Task: estimate the PBEsol on r2SCAN+rVV10 geometries result for a freestanding (101)-oriented tetragonal Hf0.5Zr0.5O2 (P42/nmc) thin film with a thickness of 6 cation layers (indexed on a 3.6 × 3.6 × 5.2 Å cell, Hf and Zr in alternate planes, with 2 H2O taken up on each face per 45 Å² cell) (remark: not checked against measurements; sensitive to the arrangement of H).
Answer: magnitude of the difference between its faces' vacuum levels 0.28 eV

Task: estimate the PBEsol on HSE06 geometries result for the B–vacancy complex (B_Ga–V_Ga) in GaAs (charge 0, spin 3/2, about Cs symmetry, nucleus: Ga with 4 As at 2.44 to 2.49 Å, 2.49 Å from the atom with the most spin, mean of 2 alike) (remark: the ground state is unsure; not a gapped ground state in this method).
Answer: net spin on the atom (in its Voronoi cell) 0.018 electrons

Q: What does rev-vdW-DF2 give for a parallel bilayer of WSi2N4 sliding from AbBcBbA BcCaCcB to AbBcBbA CaAbAaC stacking (at +4% biaxial strain, sites lettered from the bottom, anions in capitals) (remark: not checked against measurements)?
A: The lattice constant (fixed at the lone layer's with this strain) is 3.025 Å, the change in the electrostatic potential step (vacuum above minus below) is -435.0 mV, the switchable 2D polarization (half the magnitude of the change in the vertical dipole per area) is 1.926 pC/m, the peak interlayer shear stress is 587 MPa, the 2D elastic constant C11 of one layer is 428.7 N/m and the 2D elastic constant C12 of one layer is 89.2 N/m.

Q: What does ωB97M-V/SMD//B3LYP-D4 with no outer waters give for the aqueous conversion of [Fe(C4H2O4)(H2O)4]⁺ (octahedral, sextet, ligand bound by 2 carboxyl O) to [Fe(C4H3O4)(OH)(H2O)3]⁺ (octahedral, sextet, ligand bound by 2 carboxyl O, protonated at carboxyl O) (balanced by liquid water; ligand, in any protonation state: maleate) (remark: not checked against measurements)?
A: The standard Gibbs energy change at 25 °C is 6.3 kJ/mol.

Task: estimate the B3LYP-D4/C-PCM with 12 explicit outer waters result for aqueous [AsO(C2O4)(OH)]²⁻ (trigonal pyramidal, singlet, ligand bound by 1 carboxyl O; ligand, in any protonation state: oxalate).
Answer: mean bond length from As to the ligand's carboxyl O 1.999 Å, mean bond length from As to oxo 1.707 Å, mean bond length from As to hydroxide 1.846 Å, number of hydrogen bonds donated to the outer waters 1 and number of hydrogen bonds accepted from the outer waters 9

Task: estimate the r2SCAN + T-matrix and Boltzmann transport result for Na on the Ga site in GaN (charge +1, 3 unpaired electrons, no free-carrier scattering, 1e20 defects/cm³) (remark: this method missed its lab check on dopants that give free carriers; the defect's scattering is probably a little low; leaves out scattering by the defect's spin or reorientation; the change in the bonds probably reaches beyond the atoms calculated; sensitive to a small gap between the defect's levels).
Answer: mean phonon-defect scattering rate (1 THz) 0.46 ns⁻¹, mean phonon-defect scattering rate (1.5 THz) 2.4 ns⁻¹, mean phonon-defect scattering rate (2 THz) 8.1 ns⁻¹, mean phonon-defect scattering rate (3 THz) 51 ns⁻¹, mean phonon-defect scattering rate (4 THz) 130 ns⁻¹ and mean phonon-defect scattering rate (6 THz) 69 ns⁻¹

Task: estimate the PBEsol on HSE06 geometries result for interstitial H (charge +1; 5.1 Å into the Al0.25Ga0.75N from the interface at the N face (000-1) of Al0.25Ga0.75N; nearest its centre are H at 0.0 Å, N at 1.0 Å and Ga at 2.0 Å) in a stack of SiO2/Al0.25Ga0.75N (polar faces) (remark: atoms' shifts narrowly missed their lab check; one small model of the interface).
Answer: initial-state N 1s binding-energy shift caused by the defect (one atom 1.0 Å from the defect's centre) 0.69 eV, initial-state Ga 2p binding-energy shift caused by the defect (one atom 2.0 Å from the defect's centre) 0.98 eV, initial-state Al 2p binding-energy shift caused by the defect (one atom 2.3 Å from the defect's centre) 0.28 eV, initial-state Ga 2p binding-energy shift caused by the defect (one atom 2.4 Å from the defect's centre) 0.33 eV, initial-state Ga 2p binding-energy shift caused by the defect (one atom 2.5 Å from the defect's centre) 0.34 eV and initial-state N 1s binding-energy shift caused by the defect (one atom 2.5 Å from the defect's centre) 0.53 eV

Task: estimate the r2SCAN result for Hf diffusing by the vacancy mechanism in RuSi (Pm-3m) (on Si's site, paired with a vacancy of Si, rich limits set by the pure elements or spontaneous vacancies, ignoring other compounds) (remark: this method missed its lab check; diffusion in real samples may be far faster).
Answer: activation energy of diffusion with equilibrium vacancies (Ru-rich) 3.98 eV and activation energy of diffusion with equilibrium vacancies (Si-rich) 4.25 eV

Q: What does r2SCAN give for an extra Pd atom in amorphous Si3N4 (charge -1, mean over cells' lowest sites) (remark: a learned potential made the glass; the guest binds to a flaw of the glass in some cells; charge or spin leaves the guest in some cells)?
A: The Bader charge of Pd is -0.23 e and the net spin moment is 1 μB.

Q: What does r2SCAN give for NbAl3 (I4/mmm) (D022 structure, in biaxial tension in (110), equal strains in the plane, free along its normal) (remark: past the first instability in r2SCAN)?
A: The strain normal to the plane (at 14% biaxial strain) is -2.4 %, the strain normal to the plane (at 16% biaxial strain) is -2.7 %, the strain normal to the plane (at 18% biaxial strain) is -2.9 %, the strain normal to the plane (at 20% biaxial strain) is -3.2 %, the strain normal to the plane (at 22% biaxial strain) is -3.4 % and the strain normal to the plane (at 24% biaxial strain) is -3.6 %.

Q: What does PBEsol give for interstitial B at the coincidence interface of B20 CoSi(001) with N-terminated TiN(111) (one solute atom per 1.15 nm², matched at 6:15 surface cells, rotated by 0°, TiN strained by 1.5% and -2.4%) (remark: the same calculation in r2SCAN missed its lab check; an idealized interface, with no sites tried inside the TiN; the interface was relaxed in a higher electronic state)?
A: The Rice-Wang change in the work of separation per solute atom (negative if embrittling) (solute on the CoSi fracture surface) is 1.35 eV.

Q: What does transition-state theory on PBEsol with r2SCAN+rVV10's prefactor give for a single Zn adatom on Si(100)-(2×1), with one OH and one H on each dimer, and every OH on the same side of the row (remark: the same calculation in r2SCAN+rVV10 missed its lab check on barriers; the adatom is only metastable, as it can react with the surface; the search for paths was incomplete; a saddle lies slightly off the traced path)?
A: The rate per path of hopping in the easiest direction (25 °C) is 4.8e+09 s⁻¹, the rate per path of hopping in the easiest direction (100 °C) is 2.2e+10 s⁻¹, the rate per path of hopping in the easiest direction (250 °C) is 1.2e+11 s⁻¹ and the rate per path of hopping in the easiest direction (400 °C) is 3.2e+11 s⁻¹.

Q: What does optB88-vdW//rev-vdW-DF2 give for the reaction SiH4* + Cl* → SiH3* + HCl* on Ni-terminated δ-Ni2Si(100) (axes b < a < c) precovered with 5.7 Cl per nm² (1.05 nm² cell) (remark: the same calculation in rev-vdW-DF2 missed its lab check on clean surfaces' barriers; an adsorbed state may be short-lived; the barrier may be too high, as the path starts above the reactants' lowest state)?
A: The reverse activation barrier from the separately adsorbed products is 1.26 eV.

Q: What does r2SCAN give for the B–vacancy complex (B_i–V_Nb) in NbSi2 (P6222) (in a hole beside the vacant site)?
A: The relaxation volume (243-site supercell) is 1.9 Å³, the distance from the defect atom to the nearest Si atom is 1.99 Å, the distance from the B defect atom to the center of the vacant site is 2.68 Å and the Bader charge of the B defect atom is -2.36 e.

Q: What does harmonic transition-state theory on RPBE//rev-vdW-DF2 give for the reaction Ni(iPr-dad)2* → Ni(iPr-dad)* + iPr-dad* on Al-terminated NiAl(100) (iPr-dad: 1,4-diisopropyl-1,4-diazabutadiene) (remark: the path may rise further; only an estimate, as no saddle converged)?
A: The log10 of the forward rate constant in s⁻¹ (200 °C) is 10.9, the log10 of the forward rate constant in s⁻¹ (300 °C) is 11.2, the log10 of the forward rate constant in s⁻¹ (400 °C) is 11.4, the log10 of the backward rate constant in s⁻¹ (300 °C, per site at unit coverages) is -28.3 and the log10 of the reaction probability per collision from the gas (300 °C) is -9.2.

Task: estimate the harmonic transition-state theory on optB88-vdW//rev-vdW-DF2 result for the reaction MoCp(CO)2(NO)* → MoCp(CO)(NO)* + CO* on Mo(110) precovered with 9.1 CO per nm² (1.75 nm² cell) (remark: the same calculation in rev-vdW-DF2 missed its lab check on clean surfaces' barriers; the barrier may be too high, as the path starts above the reactants' lowest state; any barrier to entering the layer is left out; may be too fast, as any rise to the separated fragments isn't counted).
Answer: log10 of the reaction probability per collision from the gas (300 °C, if the layer doesn't block it) 0.0

Q: What does r2SCAN give for an In atom (bonded to 6 O at 2.12 to 2.33 Å) in a-InZnO (In:Zn = 1:2) (defect-free, quenched sample 7) (remark: such values missed their lab check, which had only other elements; a learned potential made the glass)?
A: The quadrupole coupling C_Q of ¹¹⁵In is -131 MHz and the field-gradient asymmetry η is 0.37.

Q: What does HSE06 give for B on the C site next to vanadium on the Si site in 4H-SiC (P63mc) (in its lowest form at each charge) (remark: not checked against measurements)?
A: The transition level above the valence band top at a hydrostatic volume change of -1.5% (0/-1) is 2.118 eV, the transition level above the valence band top at a hydrostatic volume change of +1.5% (0/-1) is 2.016 eV, the transition level above the valence band top at -2% biaxial strain in the (001) plane (0/-1) is 2.116 eV, the transition level above the valence band top at +2% biaxial strain in the (001) plane (0/-1) is 1.851 eV, the transition level above the valence band top at -1% strain under uniaxial stress along [100] in the most favourable orientation (0/-1) is 2.014 eV and the transition level above the valence band top at +1% strain under uniaxial stress along [100] in the most favourable orientation (0/-1) is 2.001 eV.

Task: estimate the G0W0@ωB97X-D3(BJ)//ωB97X-D3(BJ) result for gaseous InCl(OMe) (name: chloro(methoxo)indium) (remark: not checked against measurements).
Answer: binding energy of occupied level 13 (counted from the highest, with levels of like energy grouped) 25.3 eV, binding energy of occupied level 14 (counted from the highest, with levels of like energy grouped) 25.4 eV and binding energy of occupied level 15 (counted from the highest, with levels of like energy grouped) 30.2 eV

Task: estimate the rev-vdW-DF2 result for the transition state for diffusion of O into the Pd(111) surface (the most weakly bound atom of an adsorbed layer of 10.1 O atoms/nm² (6 per cell), with the others left on the surface, between its most stable site up to 2.15 Å deep and that 2.15 to 4.3 Å deep) (remark: the saddle leads to a state with another adatom moved).
Answer: vibrational frequency of O in the fixed host (lower of two modes across the path) 478 cm⁻¹ and vibrational frequency of O in the fixed host (higher of two modes across the path) 611 cm⁻¹

Q: What does HSE06 give for interstitial O near the interface of amorphous Al2O3 on amorphous InGaZnO4 (0.5 Å into the amorphous InGaZnO4 from interface 2, bonded to 1 O + 1 Zn at charge +2, bonded to 1 Al + 2 In + 1 Zn at charge -2) (remark: one site in one model; includes a wider rearrangement of the stack; not converged with the cell's size; its depth differs with its charge; this method missed its lab check)?
A: The transition level above valence band of amorphous InGaZnO4 (+1/-2) is 1.55 eV, the transition level below conduction band of amorphous InGaZnO4 (+1/-2) is 1.07 eV, the transition level above valence band of amorphous Al2O3 (+1/-2) is 1.43 eV and the transition level below conduction band of amorphous Al2O3 (+1/-2) is 4.01 eV.

Q: What does transition-state theory on r2SCAN+rVV10 give for the reaction N-AlMe(OiPr)* + N2H4 → N-Al(OiPr)(NHNH2)* + CH4 (co-reactant's ligand exchange; following N-H* + AlMe2(OiPr) → N-AlMe(OiPr)* + CH4; the grafted Al is bonded to one N and one NH2 of the surface) on AlN(10-10) fully covered by NH2 on the top Al sites and H on the top N sites, one per site (0.93 nm² cell) (remark: this method missed its lab check on barriers; a higher saddle may lie on the way; a lower path may exist)?
A: The log10 of the rate constant of crossing the barrier in s⁻¹ (from the adsorbed state, 300 °C) is -0.6 and the log10 of the rate constant of crossing the barrier in s⁻¹ (from the adsorbed state, 400 °C) is 1.4.

Task: estimate the r2SCAN molecular dynamics result for one impact of a neutral 50 eV Ar atom on chlorinated m-HfO2(-111) with 2.3 singly coordinated and 6.9 bridging Cl per nm² (incident along the normal, on a line that passes 0.48 Å from Cl 1.1 Å above the top and 1.72 Å from Hf 0.6 Å below the top, slab at 0 K, depths below the host's highest atom, negative above it) (remark: one trajectory, not a mean).
Answer: distance from the projectile to its nearest atom (at 39.7 fs) 2.39 Å, distance from the projectile to its nearest atom (at 92.7 fs) 2.28 Å, distance from the projectile to its nearest atom (at 131.1 fs) 2.92 Å, distance from the projectile to its nearest atom (at 165.2 fs) 3.02 Å and distance from the projectile to its nearest atom (at 201.2 fs) 3.93 Å

Task: estimate the rev-vdW-DF2//r2SCAN+rVV10 result for the removal of one surface atom as H2O(g) on reorganized form of the bare monoclinic ZrO2 (001) facet after HF adsorption to a coverage of 8.4 nm⁻² (1.07 nm² cell) (remark: not checked against measurements; a rebuilt layer, which a real surface needn't reach; an upper bound).
Answer: removal energy (at the easiest site found, with any ligands taken from the surface) 0.81 eV